Simulation summary

| Crystal | Symmetry | System | Functional | Result |
|---|---|---|---|---|
| Zr4PtGa (101) | P4/mcc, no. 124 | thickness t = 6.3 Å | DFT (PBEsol) | specific surface energy 1.89 J/m2 |
| Zr2Sn2FeCo | P4212, no. 90 | - | PBEsol+DMFT | largest lasting magnetic moment of any d shell in the paramagnetic regime 0.878 μ_B; maximum instantaneous local moment of a d shell 1.922 μ_B; quasiparticle mass enhancement 1.761 |
| TiCoPtGa (100) | I-4m2, no. 119 | thickness t = 7.7 Å | PET-OMat-S (machine-learned potential) | specific surface energy 1.94 J/m2 |
| NbRh | - | (001)-oriented slab, ca. 11 Å thick, outermost niobium exchanged for vanadium | BLYP | work function Φ 4.10 eV |
| NaO2Cl (100) | C2/c, no. 15 | thickness t = 11.6 Å | DFT-LDA | conduction band minimum below the vacuum level 2.64 eV |
| NbPd2 | Immm | Zn substituting for Pd, 1 in 18 | r2SCAN meta-GGA | D(E) averaged from about 0.4 eV below to about 0.4 eV above EF 0.582 states/eV per atom |
| PdCu8 | I4/mmm, no. 139 | - | r2SCAN meta-GGA | D(E) averaged from about 0.4 eV below to about 0.4 eV above EF 0.281 states/eV per atom |
| Sc3HfAl8 | Cm, no. 8 | neutral antisite Hf on the Sc sublattice (next to 12 Al and 4 Sc), periodic cell with 36 atoms | r2SCAN meta-GGA | D(E) averaged from about 0.4 eV below to about 0.4 eV above EF 0.415 states/eV per atom |
| Pd5Zn2Si (100) | Pbam, no. 55 | thickness t = 8.1 Å | r2SCAN meta-GGA | specific surface energy 1.47 J/m2 |
| MgNb2Ir2 | P4/mbm | W substituting for Nb, 1 in 12 | HSE06 hybrid DFT | energy of substitution 1.13 eV |
| Rh2AgSe4 | I41/amd, no. 141 | neutral antisite Ag on the Rh sublattice, periodic cell with 28 atoms | r2SCAN meta-GGA | mean radial shift ⟨Δr⟩ of the defect's first neighbours (negative if inward) 0.126 Å; maximum atomic displacement in the host lattice 0.146 Å |
| RbRuF6 | - | (11-20) film, about 8 Å thick | DFT (PBEsol) | largest single-site spin moment (m_max) 1.707 μ_B |
| KLaSiS4 | P21, no. 4 | substitutional Pb on the K site, 1/4 substitution | AM05 | total magnetization of the cell 1 μ_B; largest single-site spin moment (m_max) 0.418 μ_B |
| TaIr (100) | Pmma, no. 51 | thickness t = 13.7 Å | mBEEF | D(E) averaged from about 0.2 eV below to about 0.2 eV above EF 0.578 states/eV per atom |
| Rb2YScS4 (11-20) | P-3m1, no. 164 | thickness t = 9.8 Å | HISS | conduction band minimum below the vacuum level 1.64 eV |
| SnGe5 | Pmm2, no. 25 | substitutional P on the Ge site (site 4 of 7), 1/20 substitution | DFT (PBEsol) | D(E) averaged from about 0.4 eV below to about 0.4 eV above EF 0.173 states/eV per atom |